{"formula": "CsCeS2", "sg": "R-3m", "xc": "r2SCAN+rVV10", "remark": "without LO-TO splitting", "maximum zone-center phonon frequency (no LO-TO splitting) [cm⁻¹]": 250}
{"formula": "NiCoRhO4", "sg": "P4122", "xc": "r2SCAN+U", "remark": "without LO-TO splitting", "maximum zone-center phonon frequency (no LO-TO splitting) [cm⁻¹]": 598}
{"formula": "zinc silicate phase II", "xc": "r²SCAN", "remark": "without LO-TO splitting", "maximum zone-center phonon frequency (no LO-TO splitting) [cm⁻¹]": 926}
{"formula": "trigonal Ba3Ga2HfO8", "sg": "P-3m1, no. 164", "xc": "r²SCAN", "remark": "has imaginary modes; without LO-TO splitting", "maximum zone-center phonon frequency (no LO-TO splitting) [cm⁻¹]": 813}
{"formula": "CsTe2O6", "sg": "R-3m", "xc": "r²SCAN", "remark": "without LO-TO splitting", "maximum zone-center phonon frequency (no LO-TO splitting) [cm⁻¹]": 734}
{"formula": "monoclinic C6H8CoO4", "sg": "C2/c, no. 15", "xc": "r2SCAN+rVV10", "remark": "without LO-TO splitting", "maximum zone-center phonon frequency (no LO-TO splitting) [cm⁻¹]": 3106}
{"formula": "cubic PtIn6Ge2O9", "sg": "Fm-3m, no. 225", "xc": "r²SCAN", "remark": "without LO-TO splitting", "maximum zone-center phonon frequency (no LO-TO splitting) [cm⁻¹]": 772}
{"formula": "monoclinic YScO2Se", "sg": "P2_1/m, no. 11", "xc": "r²SCAN", "remark": "without LO-TO splitting", "maximum zone-center phonon frequency (no LO-TO splitting) [cm⁻¹]": 567}
{"formula": "rhombohedral CsEr6CI12", "sg": "R-3, no. 148", "xc": "r2SCAN+rVV10", "remark": "without LO-TO splitting", "maximum zone-center phonon frequency (no LO-TO splitting) [cm⁻¹]": 292}
{"formula": "Ba(O2)5", "sg": "P4/mcc", "xc": "PBEsol", "remark": "without LO-TO splitting", "maximum zone-center phonon frequency (no LO-TO splitting) [cm⁻¹]": 1501}
{"formula": "hexagonal VMo3Se8", "sg": "P-6m2, no. 187", "xc": "PBEsol+U", "remark": "without LO-TO splitting", "maximum zone-center phonon frequency (no LO-TO splitting) [cm⁻¹]": 362}
{"formula": "BaCuO2", "sg": "Cmcm", "xc": "PBEsol+U", "remark": "without LO-TO splitting", "maximum zone-center phonon frequency (no LO-TO splitting) [cm⁻¹]": 549}